Calculated properties

Within r²SCAN, Y$_3$Mg$_3$AuZn$_2$ in No. 189 (remark: metallic, and in good metals electrons carry most of the heat) is found to have a bulk/shear modulus ratio of 2.07, a longitudinal wave speed c$_L$ of 4.40 km/s, a transverse wave speed c$_T$ of 2.39 km/s, an average sound speed v$_{avg}$ of 2.67 km/s, a θ$_{Debye}$ of 280 K and a lower limit of lattice thermal conductivity of 0.64 W m⁻¹ K⁻¹.
Within r²SCAN, RbSbTeO$_6$ in No. 149 is found to have a Te 5s electron count per atom (filled states) of 0.7, a centroid of the occupied Te 5s PDOS (E$_{VBM}$ = 0) of -9.05 eV, a Te 5p electron count per atom (filled states) of 1.3, a centroid of the occupied Te 5p PDOS (E$_{VBM}$ = 0) of -4.58 eV, an O 2p electron count per atom (filled states) of 5.0 and a centroid of the occupied O 2p PDOS (E$_{VBM}$ = 0) of -1.73 eV.
Within r²SCAN, Ca$_2$Pd$_4$BiSb$_3$ in No. 115 is found to have a Pd 4d electron count per atom (filled states) of 9.4, a centre of gravity of the occupied Pd 4d states with respect to the Fermi energy of -3.29 eV, a Bi 6s electron count per atom (filled states) of 1.8, a centre of gravity of the occupied Bi 6s states with respect to the Fermi energy of -11.08 eV, a Bi 6p electron count per atom (filled states) of 3.3 and a centre of gravity of the occupied Bi 6p states with respect to the Fermi energy of -3.54 eV.
KIn4S5Cl in P21/m was studied in r²SCAN, where its convex hull distance ΔE$_{hull}$ equals 0.0 meV atom⁻¹, its cohesive energy equals 3.43 eV atom⁻¹ and its density ρ equals 4.29 g/cm³.